| Formula | Symmetry | System | Theory | Remark | Result |
|---|---|---|---|---|---|
| HfTi2N3 | P-3m1, #164 | - | r²SCAN+rVV10 | - | density of states within about 0.2 eV of the Fermi level 0.342 states/eV per atom |
| α-quartz SiO2 | - | +2% biaxial strain in the (0001) plane | BKS (force field) | - | energy relative to the unstrained cell 2.889 meV/atom; mean in-plane stress, positive in tension 1.765 GPa |
| LuGa2AlS6 | R3, #146 | - | PET-MAD-S 1.6 (machine-learned potential) | - | bulk modulus 87 GPa |
| Ta3WMo3 | R3m, #160 | -2.25% biaxial strain in the (0001) plane | PBEsol | - | volume 16.0 Å³/atom |
| Fe2Co3Ni3 | Pmmm, #47 | - | PBE | - | lattice constant a 3.521 Å; lattice constant b 3.541 Å; lattice constant c 7.121 Å; density 8.688 g/cm³; mean distance to the nearest neighbour 2.496 Å; shortest distance from Ni to its first shell of neighbours 2.494 Å |
| BaSrPt10 | P6/mmm | -1% biaxial strain in the (0001) plane | PBE | - | strain normal to the (0001) plane 0.770 % |
| TiWO5 | Pmc21, #26 | - | PET-OMAD-S (machine-learned potential) | - | shear modulus (Hill average) 18.72 GPa; Young's modulus (Hill average) 40.94 GPa; Poisson's ratio (Hill average) 0.094; longitudinal speed of sound in a polycrystal 3.038 km/s; transverse speed of sound in a polycrystal 2.034 km/s; elastic Debye temperature 260.7 K |
| rock-salt SnSb | Fm-3m | +1% uniaxial strain along [001], other dimensions held | MACE-MPA-0 (machine-learned potential) | without LO-TO splitting | top optical phonon 58 cm-1 |